{"formula": "AlScO3 perovskite", "sg": "Pnma", "case": "substitutional Ca impurity at the Sc site (Ca_Sc), 1 of 8 replaced", "xc": "BEEF-vdW", "remark": "doubtful: the moment doesn't fit the electron count, so bands are partly filled on this k-mesh", "net spin moment of the cell [μB]": 0.550, "largest spin moment on one atom [μB]": 0.066}
{"formula": "Ni4Sc3Y(10-10) surface", "sg": "R-3m", "case": "5.1-Å-thick slab", "xc": "HSE06 hybrid DFT", "work function [eV]": 3.3}
{"formula": "Cd3Hg2Te5", "sg": "Cm", "case": "Sb substituting for Te (site 2 of 5), 1 in 15", "xc": "HSE06 hybrid DFT", "calculated widest gap near the Fermi level [eV]": 0.730, "calculated gap between filled and empty levels [eV]": 0.000}
{"formula": "Co3Si2Ge", "sg": "P-3m1", "xc": "HSE06 hybrid DFT", "density of states within about 0.4 eV of the Fermi level [states/eV per atom]": 0.139, "spin polarisation near the Fermi level [%]": 30.93, "largest spin moment on one atom [μB]": 1.049}
{"formula": "Ga6PAs2Sb3", "sg": "P3m1", "case": "neutral Sb-on-As antisite (site 1 of 2), 36-atom cell, from the pure elements", "xc": "HSE06 hybrid DFT", "remark": "doubtful: it includes the strain energy of another functional's geometry", "defect formation energy [eV]": 0.3}
{"formula": "CrLiCs2Br6(10-10) surface", "sg": "P-3m1", "case": "12.9-Å-thick slab", "xc": "DFT (PBEsol)", "ionization energy [eV]": 5.1}
{"formula": "TiSn3NbS10", "sg": "P3m1", "case": "neutral Sn vacancy (site 1 of 3), 45-atom cell", "xc": "DFT-LDA", "density of states within about 0.4 eV of the Fermi level [states/eV per atom]": 0.454}
{"formula": "AlGaCl4(001) surface", "sg": "P21/c", "case": "4.7-Å-thick slab", "xc": "r2SCAN meta-GGA", "ionization energy [eV]": 7.4}
{"formula": "Pd4Pt2La2B", "sg": "I4/mmm", "xc": "r2SCAN+SOC", "density of states within about 0.4 eV of the Fermi level [states/eV per atom]": 0.330}
{"formula": "TiSrBaSe4", "sg": "P21/m", "case": "substitutional Zr impurity at the Ti site (Zr_Ti), 1 of 4 replaced", "xc": "DFT (PBEsol)", "substitution energy [eV]": -0.1}
{"formula": "MoNb3", "sg": "Fmmm", "xc": "DFT-LDA", "density of states within about 0.4 eV of the Fermi level [states/eV per atom]": 1.088}
{"formula": "InMg2Ca8(010) surface", "sg": "Imm2", "case": "8.8-Å-thick slab", "xc": "r2SCAN meta-GGA", "surface energy [J/m2]": 0.5}
{"formula": "Se2Te", "sg": "C2", "xc": "M06-2X", "remark": "doubtful", "median energy of the optical transitions [eV]": 4.821}
{"formula": "TaTi2B6", "sg": "P6/mmm", "case": "substitutional Ga impurity at the B site (Ga_B), 1 of 18 replaced", "xc": "r2SCAN meta-GGA", "lattice constant a [Å]": 5.377, "lattice constant c [Å]": 3.279, "mean distance from the doped site to its 3 nearest neighbours [Å]": 1.965, "change in volume per atom [%]": 4.579}
{"formula": "Al3Sc5", "sg": "I4/mmm", "xc": "PET-OMat-S (machine-learned potential)", "bulk modulus [GPa]": 65}
{"formula": "CuPd2Sc3(110) surface", "sg": "P4/mmm", "case": "9.2-Å-thick slab", "xc": "TM", "remark": "doubtful: it includes the strain energy of another functional's geometry", "surface energy [J/m2]": 1.5}